Simulation summary

interstitial O$_{2}$ molecule in amorphous In-Ga-Zn oxide (In:Ga:Zn = 2:1:2), void-adjacent site, q = 0 geometry: triplet O$_{2}$, d(O–Zn) = 2.45 Å, no metal bond on the second O
functional: r2SCAN meta-GGA
remark: a learned potential made the glass; not checked against measurements, and a related check on crystals missed; one site in one model; includes a lasting rearrangement of the glass
effective two-electron correlation energy (U_eff): 0.22 eV

Cu_5/H:Si(100)-(2×1), each dimer atom singly H-capped, not reacted with the substrate
functional: r2SCAN+rVV10
remark: this method missed its lab check; rests on an intact structure that is metastable against reacting with the surface
energy of the heaped or upright form less the flat-lying form: 0.18 eV

an isolated pair of neutral S and Ba atoms, lowest electronic state found
functional: scalar-relativistic r2SCAN
HOMO energy at 0.6 Å: -3.94 eV
HOMO energy at 0.7 Å: -4.09 eV
HOMO energy at 0.8 Å: -3.60 eV
HOMO energy at 0.9 Å: -4.15 eV
HOMO energy at 1 Å: -3.24 eV
HOMO energy at 1.1 Å: -2.22 eV

gaseous ZrCpMe, name: (cyclopentadienyl)(methyl)zirconium
functional: ωB97M-V//ωB97X-D3(BJ)
remark: not checked against measurements
vertical ionization energy: 5.80 eV
adiabatic ionization energy (AIE): 5.72 eV
vertical first electron affinity: 0.29 eV

SbOBr⁺ formation from gas-phase SbOBr$_{2}$ (e⁻ + SbOBr$_{2}$ → SbOBr⁺ + Br + 2e⁻)
functional: PBE0-D3(BJ)//ωB97X-D3(BJ)
remark: not checked against measurements
0 K thermochemical threshold energy: 11.04 eV

bare (010) surface of NiSi (space group Pnma, b < a and b < c), surface Ni atom (bonded to 4 Si, and to Cl and Mo of the adsorbate; 0.3 Å above the adsorbate-free surface's top heavy atom) beside intact adsorbed MoOCl4, coverage = 0.89/nm2
functional: RPBE ΔSCF on r2SCAN+rVV10 geometries
remark: its lab check passed, but had no case like this; the thin slab distorts; the surface is metastable, as it has a lower form; at best metastable, as a reacted form is lower
XPS chemical shift of Ni 2p3/2 from the substrate component: -0.74 eV

cubic (B1) AlN with 8.33% cation-site Zn and 8.33% anion-site O substitution, stress-free, Al$_{44}$Zn$_{4}$N$_{44}$O$_{4}$ SQS supercell, one configuration
functional: DFT-LDA
remark: the same calculation in HSE06 missed its lab check
computed E$_{gap}$ (counting any defect levels): 4.19 eV

[Ru(C$_{2}$H$_{3}$N$_{3}$)(H$_{2}$O)$_{5}$]3+ cation in aqueous media, octahedral, doublet, ligand bound by 1 ring N, protonated at ring N; ligand, in any protonation state: 1,2,3-triazole
functional: B3LYP-D4/C-PCM with no outer waters
distance from the Ru center to the ligand's coordinated ring nitrogen: 2.019 Å
distance from Ru to the nearest coordinated water oxygen: 2.026 Å
longest Ru–OH2 bond length: 2.092 Å

layered hexagonal (held flat) AlN with Y on 25% of the cation sites, with the dopants filling whole columns along c, stress-free, Al36Y12N48 cell
functional: DFT (PBEsol)
remark: not checked against measurements
energy above the wurtzite phase: 256.2 meV per formula unit

gas-phase reaction Fe(CO)4(N2) → Fe(CO)3(N2) + CO
functional: a collision-limit estimate on CCSD(T)//PBE0-D3(BJ)
remark: not checked against measurements; a ground state's spin is unsure; the program warned about an electronic state; a large T1 diagnostic
log10 of the upper-bound first-order rate constant (s⁻¹) in the high-pressure limit at 200 °C: 3.9
log10 of the upper-bound first-order rate constant (s⁻¹) in the high-pressure limit at 300 °C: 6.6
log10 of the upper-bound first-order rate constant (s⁻¹) in the high-pressure limit at 400 °C: 8.6

decomposition of surface-bound SiH$_{2}$I$_{2}$ to SiH$_{2}$I* and I* on Ru/Si-terminated CsCl-type RuSi (110)
functional: optB88-vdW//rev-vdW-DF2
remark: the same calculation in rev-vdW-DF2 missed its lab check; it probably has a faster way to split; only an estimate, as no saddle converged
transition-state energy relative to the adsorbed reactant: 0.18 eV
E$_{a}$,app (from the gas-phase reactant): -1.55 eV

am-InGaZnO$_{4}$, O atom (bonded to 1 Ga and 2 Zn; to 1 Ga and 3 Zn without the defect; 3.80 Å from the defect) at interstitial H (charge -1; as a hydroxyl; nearest metals Zn at 2.2 Å, Ga at 2.4 Å, Ga at 2.6 Å, In at 2.7 Å and Ga at 3.1 Å)
functional: r2SCAN meta-GGA
remark: not checked against measurements; a learned potential made the glass; the structure isn't a minimum in HSE06; metals trap two of the electrons, and in HSE06 such forms are almost never as stable as charge +1; includes a lasting rearrangement of the glass; without the cell's charged background, about 0.2 eV higher per unit of positive charge; with the core hole its sign may differ
initial-state O 1s core-level binding energy shift relative to the O average in the defect-free film: -0.47 eV
change in the atom's initial-state O 1s binding energy on introducing the defect: -0.65 eV